Task: estimate the r²SCAN+rVV10 result for a surface Si atom (bonded to 4 Ni and Si, and to F of the adsorbate; 0.1 Å above the adsorbate-free surface's top heavy atom; one of 2 alike) beside reacted SF4 (split into F2S (on Ni) and 2 × F (on Si)) on NiSi(010) (clean surface, Pnma indexing, b = shortest axis) (coverage 0.89 per nm²) (remark: the thin slab distorts; the surface is metastable, as it has a lower form; other products may be lower).
Answer: distance from Si to its nearest bonded Ni neighbour 2.26 Å, d_max(Si–Ni) 2.43 Å, bonded Si–Si distance 2.48 Å and Si(surface)-F(adsorbate) bond distance 1.61 Å